Computed values

Al₂CS in I-42d, no. 122, vacant sulfur site; hybrid DFT (HSE06) (remark: further charges may be stable); charge-state transition level (2+/+) referenced to the VBM: 1.40 eV; charge-state transition level (2+/+) under the CBM: 1.12 eV; charge-state transition level (+/0) referenced to the VBM: 1.58 eV; charge-state transition level (+/0) under the CBM: 0.94 eV
pseudocubic P₄Si₃ in P-43m, no. 215, silicon antisite on the phosphorus site, defect formation energy minimized over growth conditions; r2SCAN with HSE06 band edges; formation energy at the VBM for charge state +3: 1.80 eV; formation energy at the VBM for charge state +2: 1.18 eV; formation energy at the VBM for charge state +1: 0.82 eV; formation energy at the VBM for charge state 0: 1.36 eV; formation energy at the VBM for charge state -1: 2.62 eV
2H-tungsten diselenide in P6₃/mmc, no. 194, silicon-on-selenium substitution, defect formation energy minimized over growth conditions; r2SCAN+rVV10 with HSE06 band edges; formation energy at the VBM for charge state 0: 2.65 eV; formation energy at the VBM for charge state -1: 3.17 eV; formation energy at the VBM for charge state -2: 4.46 eV
B20 ruthenium monosilicide, carbon-on-silicon substitution, defect formation energy minimized over growth conditions; r2SCAN with HSE06 band edges; formation energy at the VBM for charge state 0: 2.53 eV